γ-PdCl$_2$, hole-type charge carriers by HSE06+SOC -> highest power factor over relaxation time (with a coefficient of at least 100 microvolt per K, 300 K) 5.5 ×10¹⁰ W/(m K² s)